Simulation summary

At the r²SCAN level, Na5Sn2 in R-3m shows a volumetric mass density of 3.11 g cm⁻³, an energy relative to the most stable decomposition products of -1 meV atom⁻¹, an E_coh of 1.94 eV/atom and a DOS at the Fermi level of 0.25 per eV per atom.

According to r²SCAN, Li2Zn3F8 in P4332 has a volumetric mass density of 4.07 g cm⁻³, an energy relative to the most stable decomposition products of 24 meV atom⁻¹ and an E_coh of 3.87 eV/atom.

According to r²SCAN+rVV10, InGeTe3 in R-3 has a volumetric mass density of 5.95 g cm⁻³ and an E_coh of 3.11 eV/atom.

At the r²SCAN level, CeMn4Al8 in I4/mmm shows a volumetric mass density of 4.65 g cm⁻³, an energy relative to the most stable decomposition products of 2 meV atom⁻¹, an E_coh of 3.86 eV/atom and a DOS at the Fermi level of 0.47 per eV per atom.

At the r²SCAN+rVV10 level, Zr2Se in Pnnm shows a volumetric mass density of 7.21 g cm⁻³, an energy relative to the most stable decomposition products of -16 meV atom⁻¹, an E_coh of 5.98 eV/atom and a DOS at the Fermi level of 0.59 per eV per atom.

According to PBEsol, TlSc4Se3 in P63/mmc has a volumetric mass density of 6.19 g cm⁻³, an energy relative to the most stable decomposition products of 26 meV atom⁻¹ and a DOS at the Fermi level of 0.61 per eV per atom.

At the r²SCAN level, Cd3BeO4 in I-42m shows a volumetric mass density of 6.48 g cm⁻³, an energy relative to the most stable decomposition products of 129 meV atom⁻¹ and an E_coh of 3.84 eV/atom.

At the r²SCAN level, AlB2 in P6/mmm shows a volumetric mass density of 3.18 g cm⁻³, an energy relative to the most stable decomposition products of 18 meV atom⁻¹, an E_coh of 5.37 eV/atom and a DOS at the Fermi level of 0.12 per eV per atom. In the lab, it shows a density of 3.19 g/cm³ (hexagonal, X-ray).

At the r²SCAN level, Y4Pt3Ga in Pm shows a volumetric mass density of 9.32 g cm⁻³, an energy relative to the most stable decomposition products of 23 meV atom⁻¹ and a DOS at the Fermi level of 0.61 per eV per atom.

At the r²SCAN level, Hf3Rh in Cmcm shows a volumetric mass density of 13.13 g cm⁻³, an energy relative to the most stable decomposition products of 44 meV atom⁻¹, an E_coh of 6.57 eV/atom and a DOS at the Fermi level of 1.16 per eV per atom.

At the r²SCAN+rVV10 level, SnGe2O6 in C2/c shows a volumetric mass density of 5.09 g cm⁻³, an energy relative to the most stable decomposition products of 109 meV atom⁻¹ and an E_coh of 5.00 eV/atom.

At the r²SCAN level, PtAu3Ga2 in Cmc21 shows a volumetric mass density of 15.13 g cm⁻³, an energy relative to the most stable decomposition products of 60 meV atom⁻¹, an E_coh of 3.84 eV/atom and a DOS at the Fermi level of 0.26 per eV per atom.

According to r²SCAN+rVV10, RbAlP in C2/m has a volumetric mass density of 3.13 g cm⁻³, an energy relative to the most stable decomposition products of 54 meV atom⁻¹ and an E_coh of 3.30 eV/atom.

According to r²SCAN, Fe8Ga2Si in C2/m has a volumetric mass density of 7.68 g cm⁻³, an energy relative to the most stable decomposition products of 45 meV atom⁻¹, an E_coh of 4.45 eV/atom and a DOS at the Fermi level of 0.55 per eV per atom.

At the r²SCAN+rVV10 level, Ba2NdAlO5 in P21 shows a volumetric mass density of 5.89 g cm⁻³ and an energy relative to the most stable decomposition products of 13 meV atom⁻¹.

At the r²SCAN level, Sm2O2S in P-3m1 shows a volumetric mass density of 6.80 g cm⁻³ and an energy relative to the most stable decomposition products of -124 meV atom⁻¹. When it is measured, the density is 6.9 g/cm³ (hexagonal).

At the r²SCAN level, Lu2ZnN in Cmcm shows a volumetric mass density of 10.34 g cm⁻³, an energy relative to the most stable decomposition products of 99 meV atom⁻¹, an E_coh of 4.82 eV/atom and a DOS at the Fermi level of 0.37 per eV per atom.

According to rev-vdW-DF2, Y3Zr2N4 in P-3m1 has a volumetric mass density of 6.18 g cm⁻³, an energy relative to the most stable decomposition products of 39 meV atom⁻¹ and a DOS at the Fermi level of 0.50 per eV per atom.

According to rev-vdW-DF2, Ti2Ge in P-62m has a volumetric mass density of 5.78 g cm⁻³, an energy relative to the most stable decomposition products of 0 meV atom⁻¹ and a DOS at the Fermi level of 0.60 per eV per atom.

At the rev-vdW-DF2 level, PdGeTe4 in P2/m shows a volumetric mass density of 7.35 g cm⁻³, an energy relative to the most stable decomposition products of 19 meV atom⁻¹ and a DOS at the Fermi level of 0.46 per eV per atom.

According to r²SCAN+rVV10, Y2TeS2 in Immm has a volumetric mass density of 4.11 g cm⁻³, an energy relative to the most stable decomposition products of 15 meV atom⁻¹ and an E_coh of 5.63 eV/atom.

According to r²SCAN, tetragonal SrSi2 has a volumetric mass density of 3.50 g cm⁻³, an energy relative to the most stable decomposition products of 11 meV atom⁻¹, an E_coh of 4.12 eV/atom and a DOS at the Fermi level of 0.28 per eV per atom. Measurements on SrSi2 (I41/amd) find a density of 3.51 g/cm³ (α-ThSi2 type, high-pressure high-temperature synthesised form, X-ray diffraction).

According to r²SCAN, La3OsSi2 in Pnma has a volumetric mass density of 7.06 g cm⁻³, an energy relative to the most stable decomposition products of 40 meV atom⁻¹, an E_coh of 5.51 eV/atom and a DOS at the Fermi level of 0.89 per eV per atom.

At the vdW-DF-cx level, Li4Ca3 in P-6m2 shows a volumetric mass density of 1.13 g cm⁻³, an energy relative to the most stable decomposition products of 70 meV atom⁻¹ and a DOS at the Fermi level of 0.62 per eV per atom.

At the r²SCAN level, CaTi2O5 in Cmcm shows a volumetric mass density of 3.83 g cm⁻³, an energy relative to the most stable decomposition products of 29 meV atom⁻¹ and an E_coh of 6.59 eV/atom.

At the vdW-DF-cx level, Sc3Se4 in R3m shows a volumetric mass density of 4.74 g cm⁻³, an energy relative to the most stable decomposition products of 89 meV atom⁻¹ and a DOS at the Fermi level of 0.30 per eV per atom.

According to r²SCAN+U, CuGa2O4 in I41/amd has a volumetric mass density of 6.20 g cm⁻³ and an energy relative to the most stable decomposition products of 51 meV atom⁻¹. Measurements on CuGa2O4 (spinel, Fd-3m) find a density of 6.17 g/cm³ (X-ray density).

At the r²SCAN level, MoBe3 in R-3m shows a volumetric mass density of 5.30 g cm⁻³, an energy relative to the most stable decomposition products of 11 meV atom⁻¹, an E_coh of 4.51 eV/atom and a DOS at the Fermi level of 0.19 per eV per atom.

According to r²SCAN, Cd2SeS in P3m1 has a volumetric mass density of 5.16 g cm⁻³, an energy relative to the most stable decomposition products of 8 meV atom⁻¹ and an E_coh of 2.68 eV/atom.

At the r²SCAN level, Zr3GeO8 in I-42m shows a volumetric mass density of 5.96 g cm⁻³, an energy relative to the most stable decomposition products of 2 meV atom⁻¹ and an E_coh of 6.89 eV/atom.

According to r²SCAN, CeAuCd in P-62m has a volumetric mass density of 10.13 g cm⁻³, an energy relative to the most stable decomposition products of -47 meV atom⁻¹, an E_coh of 3.49 eV/atom and a DOS at the Fermi level of 0.85 per eV per atom.

According to r²SCAN+rVV10, RbTl(SO4)2 in R32 has a volumetric mass density of 4.65 g cm⁻³, an energy relative to the most stable decomposition products of 14 meV atom⁻¹ and an E_coh of 4.23 eV/atom.